Computed values

Within r2SCAN, the (11-20) surface plane of hexagonal Cu2V (space group P6/mmm, No. 191) (8.3 Å slab) is found to have a density of states within about 0.2 eV of the Fermi energy of 1.016 states/eV per atom.

Within optB88-vdW, the (100) surface plane of tetragonal Ga2MoNb2 (space group P4/mbm, No. 127) (6.7 Å slab) is found to have a density of states within about 0.2 eV of the Fermi energy of 0.918 states/eV per atom.

The (100) surface plane of tetragonal Ge2Ni2Zr (space group P4/nmm, No. 129) (7.6 Å slab) was studied in HSE06, where its density of states within about 0.2 eV of the Fermi energy equals 0.394 states/eV per atom.

Within r2SCAN, the (001) surface plane of tetragonal CuNi (space group I41/amd, No. 141) (15.7 Å slab) is found to have a density of states within about 0.2 eV of the Fermi energy of 1.007 states/eV per atom, a spin polarisation near the Fermi level of -60.73 % and a max. atomic spin moment m_s of 0.650 μB.

Within r²SCAN+SOC, the (010) surface plane of orthorhombic Hf5Zn (space group Cmmm, No. 65) (12.9 Å slab) is found to have a density of states within about 0.2 eV of the Fermi energy of 1.277 states/eV per atom.

Within TM, the (100) surface plane of monoclinic Pd4PtTa2 (space group C2/m, No. 12) (8.9 Å slab) is found to have a density of states within about 0.2 eV of the Fermi energy of 0.657 states/eV per atom.

tetragonal CaCuGa2Pt (space group I-4m2, No. 119) was studied in r²SCAN+SOC, where its density of states within about 0.2 eV of the Fermi energy equals 0.458 states/eV per atom.

Within optB88-vdW, the (010) surface plane of orthorhombic Hf2NbO8Ti (space group Cmmm, No. 65) (10.2 Å slab) is found to have a density of states within about 0.2 eV of the Fermi energy of 0.278 states/eV per atom, a spin polarisation near the Fermi level of 40.73 % and a max. atomic spin moment m_s of 0.570 μB.